Calculated properties

ZnO(10-10)/SiC(110) (F-43m), fit 3
functional: r²SCAN+rVV10
work of separation: 3.06 J m-2
shortest interfacial contact distance: 1.69 Å
interfacial dipole: -1.17 eV

MoSe2/Bi2Se3 bilayer
functional: r²SCAN+rVV10
areal binding energy: 15.3 meV/Å²
interface spacing: 3.46 Å
interfacial dipole: -0.0440 eV